Compound  Case  Functional  Remark  Result
adsorbate-free GaN(10-10)  ordered monolayer of the sulfonic acid C4H10O3S (R-SO3H → RSO3* + H*, R = butyl, H* on a surface anion), 2-molecule cell, 2.43 molecules/nm²  rev-vdW-DF2  this kind of calculation missed its lab check; such tilts were far too large  mean tilt angle θ of the tails relative to the surface normal 66.5 °
α-cristobalite SiO2(101) with 4.9 Si-CH3 per nm²  etch step (*O)3Si(CH3) + HF(g) → (*O)2SiF(CH3) + *OH (HF breaking the Si-O back bond), 1.63 nm² cell  HSE06-D3(BJ)//r2SCAN+rVV10  r2SCAN+rVV10 missed its lab check on barriers; a higher saddle may lie on the way; the saddle covers only a later part of the step  reaction barrier measured from the adsorbed initial state 1.34 eV; barrier height relative to the separated reactants 0.96 eV